Computed values

[harmonic transition-state theory on r2SCAN+rVV10//rev-vdW-DF2] scission of surface-bound Mo(CH₂CHCH₂)(CO)₂ into surface-bound Mo(CO)₂ and CH₂CHCH₂ on Mo(321) (remark: the same calculation in rev-vdW-DF2 missed its lab check on barriers; the barrier may be far too high, as the path may not begin at the reactant's lowest pose; DFT didn't follow the whole path): log10 of the forward rate coefficient in s⁻¹ at 200 °C = 2.3, log10 of the forward rate coefficient in s⁻¹ at 300 °C = 4.1, log10 of the forward rate coefficient in s⁻¹ at 400 °C = 5.4, common logarithm of the rate constant of the back reaction in s⁻¹ per site, at 300 °C and unit coverages = 2.3
[harmonic transition-state theory on RPBE//rev-vdW-DF2] dissociation of adsorbed SiF₃N(CH₃)₂ into adsorbed SiF₂N(CH₃)₂ and an adsorbed F atom on Ni-terminated δ-Ni₂Si(100) (axes b < a < c): log10 of the forward rate coefficient in s⁻¹ at 200 °C = -0.5, log10 of the forward rate coefficient in s⁻¹ at 300 °C = 1.7, log10 of the forward rate coefficient in s⁻¹ at 400 °C = 3.2, common logarithm of the rate constant of the back reaction in s⁻¹ per site, at 300 °C and unit coverages = 0.3, log10 γ at 300 °C, γ = reaction probability per gas-surface collision = -16.8
[harmonic transition-state theory on RPBE//rev-vdW-DF2] surface reaction SiH₃SiH₂SiH₂* → SiH₂SiH₂* + SiH₃* on the Si termination of TiSi(210) indexed with b < c < a (remark: an adsorbate has partly split): log10 of the forward rate coefficient in s⁻¹ at 200 °C = 7.1, log10 of the forward rate coefficient in s⁻¹ at 300 °C = 8.2, log10 of the forward rate coefficient in s⁻¹ at 400 °C = 8.9
[harmonic transition-state theory on rev-vdW-DF2] reaction of adsorbed C₆H₆ with adsorbed O to form adsorbed cyclic CCHCHCHCHCH and adsorbed OH on Ru(0001) (remark: this method missed its lab check on barriers): common logarithm of the rate constant of the forward reaction in s⁻¹ per site, at 200 °C and unit coverages = -5.4, common logarithm of the rate constant of the forward reaction in s⁻¹ per site, at 300 °C and unit coverages = -2.2, common logarithm of the rate constant of the forward reaction in s⁻¹ per site, at 400 °C and unit coverages = 0.1, common logarithm of the rate constant of the back reaction in s⁻¹ per site, at 300 °C and unit coverages = 6.4